{"compound": "low-density a-InGaZnO4 model with ρ = 4.75 g·cm⁻³", "system": "Ga atom (bonded to 5 O; 3.58 Å from the defect) at an O vacancy (charge +2; the missing O was bonded to 3 In; nearest metals In at 2.3 Å, In at 2.5 Å, In at 2.7 Å, Ga at 3.2 Å and Ga at 3.6 Å)", "method": "DFT (r2SCAN)", "remark": "such values missed their lab check; a learned potential made the glass", "⁷¹Ga NMR quadrupolar coupling parameter C_Q [MHz]": -13.3, "asymmetry parameter η of the electric field gradient tensor": 0.60}
{"compound": "hydroxylated α-Al2O3(0001) surface with 15.3 bridging OH groups per nm²", "system": "C atom (in C10H14IrO4; bonded to O and 2 C; C-O 1.28 Å, C-C 1.40 to 1.50 Å; one of 2 alike) of the adsorbed product of the step O-H* + Ir(acac)3 → O-Ir(acac)2* + Hacac, coverage 0.73 × 10¹⁴ cm⁻²", "method": "r2SCAN on r2SCAN+rVV10 geometries", "remark": "the product may have lower forms", "ground-state Bader charge of C [e]": 0.70, "highest minus lowest initial-state C 1s core-level shift (CLS) among like atoms [eV]": 0.08}
{"compound": "Al-rich (1 0 0) antiphase boundary with displacement vector 1/2[1 -1 1] in CsCl-type OsAl", "method": "DFT (PBEsol)", "remark": "not checked against measurements", "specific energy of the antiphase boundary, referenced to an elemental aluminum reservoir [J m-2]": -1.173}
{"compound": "electron-impact cracking of MnH(CO)4 gas to Mn(CO)4⁺ + H + 2e⁻", "method": "ωB97M-V//ωB97X-D3(BJ)", "remark": "not checked against measurements; a ground state's spin is unsure", "thermochemical threshold at 0 K [eV]": 9.35}
{"compound": "isolated system of one neutral sulfur atom and one neutral iodine atom", "system": "lowest-energy spin-unrestricted solution found", "method": "scalar-relativistic r2SCAN", "excess of α over β electrons at an interatomic distance of 2 Å": 1, "excess of α over β electrons at an interatomic distance of 2.2 Å": 1}
{"compound": "low-k organosilicate glass (SiCOH) with a 2:3 CH3:Si ratio (Si27C18O45H54 supercell)", "system": "reaction Si-CH3 + HCl → Si-Cl + CH4 of one molecule with one Si-CH3 bond, at one 1.85 Å bond picked for a low product, with the attacked Si bonded to 3 O and 1 C, and the leaving C to 3 H and 1 Si at angles of 111°, 111° and 111° to the bond, before the molecule comes", "method": "r2SCAN+rVV10", "remark": "the glass is a bond-switching model", "net charge on the attacked Si by Bader partitioning [e]": 3.16, "Bader charge q(C) of the leaving atom [e]": -0.72}
{"compound": "electron-impact cracking of COI2 gas to CI2⁺ + O + 2e⁻", "method": "CCSD(T)//ωB97X-D3(BJ)", "remark": "not checked against measurements", "thermochemical threshold at 0 K [eV]": 15.37}
{"compound": "an isolated pair of neutral Ni and I atoms", "system": "lowest electronic state found, spin-unrestricted", "method": "scalar-relativistic LDA", "remark": "unlike r2SCAN's", "excess of α over β electrons at an interatomic distance of 0.35 Å": 3}